I1 In1 S4 Sb2 (#12) by r2SCAN+rVV10 => magnetic moment per atom 0.0 Bohr magnetons per atom
CuHg2GaS4 (I-4) by r2SCAN+rVV10 => theoretical E$_{gap}$ 0.2 eV
Mg4Cu (P4/mbm) by DFT-r2SCAN => B$_0$ 46 GPa
Ru5 Sc6 Sn1 (#71) by DFT-r2SCAN => density ρ 7.21 g/cm^3, energy relative to competing phases -22 meV per atom, cohesive energy 5.54 eV atom⁻¹, density of states at the Fermi level 0.31 per eV per atom
Ba2 O3 Zn1 (#62) by DFT-HSE06 => theoretical E$_g$ (direct) 4.02 eV
O4 Sn1 Zr1 (#65), temperature: 300, carriers: electrons, doping: 19 by DFT-r2SCAN => effective polar optical phonon energy 73 meV, longitudinal elastic stiffness given to AMSET 340 GPa
Hf8N5 (P-4m2) by the RPA on formation and cohesion (on r2SCAN's orbitals) => E$_f$ (RPA) -1.36 eV atom⁻¹, cohesive energy in the random-phase approximation 7.10 eV atom⁻¹
Bi2 O11 Ti4 (#12) by a search for surface states (r2SCAN) => theoretical extension of empty surface states into the gap from the conduction band edge 0.00 eV, theoretical extension of filled surface states into the gap from the valence band edge 0.00 eV, theoretical total extent of surface states into the band gap 0.00 eV
Ag1 Al1 Cd2 Se4(001) surface (#121) by r2SCAN+rVV10 => surface energy σ 0.6 J m⁻²
O6 Rh1 Sr4 (#167) by DFT-r2SCAN => elongation ratio of the Wulff shape 1.47, degree of flatness of the equilibrium particle shape 1, percentage area of the main crystallographic form in the equilibrium habit 48 %, Wulff-averaged surface energy 1.04 J m⁻², E$_f$ of a 5 nm nanoparticle -2.389 eV atom⁻¹, particle sphericity from the Wulff construction 0.93
Hf1 Ir2(311) surface (#65) by DFT-r2SCAN => work function 4.8 eV
Ba5 O15 Ta4(0001) surface (#164) by DFT-r2SCAN => E$_{ad}$ of H$_2$O on a metal(loid) cation -0.84 eV, E$_{ad}$ of NH$_3$ on a metal(loid) cation -0.64 eV, ΔΔE_ads(H$_2$O − NH$_3$) at a metal/metalloid ion site -0.20 eV
TiTaSe (P4/nmm) by r2SCAN+rVV10 => ΔH$_f$ -0.9 eV atom⁻¹
Hf4Co2In3Ga2 (P2/m) by DFT-r2SCAN => maximum local magnetic moment 0.88 Bohr magnetons, magnetisation μ$_{0M}$ 0.00 T, abs(P(E$_F$)) 0.00 %, ferromagnetic stabilization energy relative to the lowest competing magnetic order -20 meV per magnetic atom
Co4 Fe7 Ga1(20$\bar{1}$) surface (#2) by DFT-r2SCAN => work function 4.9 eV
Cd2 Ni1 O6 Te1 (#14) by r2SCAN+rVV10 => density ρ 7.48 g/cm^3, energy relative to competing phases 1 meV per atom, cohesive energy 4.02 eV atom⁻¹